First-principles data

## tetragonal Ca₂MgAg₄Zn₃ (No. 115)
r2SCAN results
average DOS within approximately ±0.2 eV of the Fermi level: 0.412 states/eV per atom

## orthorhombic Ti₃VCN (No. 38)
PBEsol results
average volume per atom: 12 Å3/atom

## hexagonal Hf₆RhPb₂ (No. 189)
PBEsol results
calculated E_gap: 0.0 eV

## wolframite InTaO4 (P2/c), -1% biaxial strain in the (001) plane
HSE06 results
calculated direct band gap: 5.521 eV
E(ε) − E(0): 2.626 meV per atom
average of the two in-plane principal stresses (tension taken as positive): -3.200 GPa

## rhombohedral Ga₂Al₂BAs₅ (No. 160), under uniaxial strain of -1.2% in the [0001] direction
HSE06 results
average lateral strain: 0.249 %

## cubic Sc₂RuPd (No. 225)
LAK results
calculated E_gap: 0.0 eV

## orthorhombic ordered PbSe₀.₅S₁.₅ (No. 42)
revPBE0 results
calculated E_gap: 1.0 eV

## monoclinic SbCuTe₂ (No. 11)
PET-OMat-S (machine-learned potential) results
average volume per atom: 31 Å3/atom

## LiPO2 (P21/m)
HSE06+D3 results
calculated E_gap: 4.7 eV

## tetragonal Cu₉In₂Ge (No. 139), ordered, space group I4/mmm, 67% unlike pairs
PET-OMat-S (machine-learned potential) results
E_form: 0.0 eV per atom

## monoclinic In₃GaP₃As (No. 8)
r2SCAN results
median photon energy hν for optical transitions: 4.291 eV

## monoclinic Ni₃AgSn₂Sb (No. 8)
r2SCAN+rVV10 results
calculated E_gap: 0.0 eV

## cubic Rb₂InBiBr₆ (No. 225)
r2SCAN results
direction-averaged hole mass mh (harmonic mean): 0.071 m₀
median photon energy hν for optical transitions: 2.760 eV

## orthorhombic RhNiAgIn₃ (No. 38), under biaxial strain of -1% in the (001) plane
BEEF-vdW results
average volume per atom: 18 Å3/atom

## LiNbO3-type zinc metagermanate (No. 161)
PBEsol results
strong optical absorption onset E_onset at 10 μm⁻¹: 3.461 eV
reflectance at 589 nm: 16.02 %
refractive index at a wavelength of 589 nm: 2.334
k at 589 nm: 0.025
refractive index at a wavelength of 193 nm: 2.283
k at 193 nm: 0.695

## VRu4Ge3 (I4/mmm)
r2SCAN results
unit cell dimension a: 4.242 Å
unit-cell edge length c: 12.06 Å
crystal density: 10.30 g/cc
mean NN distance: 2.581 Å

## tetragonal Rb₂CaMgSb₂ (No. 115), at the lattice parameters of Rb₂CaMgBi₂
PET-OMat-S+D3(BJ) (machine-learned potential) results
B0: 17 GPa

## monoclinic ordered Mg₀.₅Hg₀.₅S (No. 8)
mTASK results
CBM effective mass: 0.32 m₀

## tetragonal MgSc₄Co₅ (No. 123)
MACE-MPA-0 (machine-learned potential) results
remark: without LO-TO splitting
maximum zone-center phonon frequency (no LO-TO splitting): 298 1/cm

## hexagonal Mn₃GeSn₂ (No. 191), FM spin arrangement
PBEsol results
calculated E_gap: 0.0 eV

## K2CuC2O6 (Fdd2), at 6 GPa
PBEsol results
magnetic moment per atom: 0.1 μB/atom

## AlGeTe3 (P-31m)
r2SCAN+D3(BJ) results
average volume per atom: 30 Å3/atom

## monoclinic Mn₂Fe₂Pt₄Ni₅ (No. 8)
r2SCAN results
magnetic moment per atom: 1.5 μB/atom

## SnSi4O9 (C2), at 6 GPa
r2SCAN results
remark: doubtful
direction-averaged hole mass mh (harmonic mean): 2.546 m₀

## tetragonal In₂B₃N₅ (No. 119)
LAK results
remark: doubtful
direction-averaged hole mass mh (harmonic mean): 0.560 m₀

## tetragonal Mo₃Cr₂ (No. 123)
BLYP results
remark: doubtful: it includes the strain energy of another functional's geometry
E_form: 0.1 eV per atom

## tetragonal CrCu₄ (No. 87)
PBEsol+SOC results
average DOS within approximately ±0.2 eV of the Fermi level: 0.560 states/eV per atom
maximum spin magnetic moment on a single atom: 3.008 Bohr magnetons
maximum absolute local orbital moment: 0.023 Bohr magnetons

## monoclinic C₄H₉Cl₂F₃O₃PTeSb (No. 14)
SevenNet-l3i5+D3(BJ) (machine-learned potential) results
E_form: -0.7 eV per atom

## MgCd3Se4 (R3m)
TASK results
calculated direct band gap: 2.338 eV

## tetragonal Na₂MnSnTe₄ (No. 81)
PBEsol+DMFT results
calculated E_gap: 1.0 eV

## trigonal Ga₂Al₄N₃P₃ (No. 156)
HSEsol results
calculated E_gap: 0.0 eV

## CsHg2InTe4 (I222)
TM results
E_form: -0.4 eV per atom